First-principles data

r2SCAN ΔSCF on r2SCAN+rVV10 geometries run on AlN(0001), with three F for every four top Al atoms, B atom (bonded to 3 Cl, and to F of the surface) of intact adsorbed BCl3, coverage 1.00 per nm² (remark: its lab check passed, but had no case like this; the slab has an unscreened polarization field; the slab's own field lowers the top's lines by roughly 0.55 eV against the substrate's; a bond of the surface opens) finished: B 1s binding energy (referenced to the vacuum level of the adsorbate-free surface, calibrated to one measured line) = 200.46 eV